Simulation summary

Within HSE06 ΔSCF on r2SCAN geometries, a W–O defect pair (W_In–O_i) in IGZO (InGaZnO4) in P2/m (Ga and Zn ordered in rows, charge +3, on the In site with 6 O at 2.17 to 2.23 Å and the O site with 1 Ga at 1.94 Å and 3 In at 2.21 to 2.23 Å, atom: In with 7 O at 2.13 to 2.63 Å, 3.4 Å from the defect) (remark: such values missed their lab check, which had only other elements) is found to have an In 3d core-level shift relative to the same site in the perfect crystal of 1.14 eV and an In 3d core-level binding energy shift relative to the average over In sites in the perfect crystal of 1.12 eV.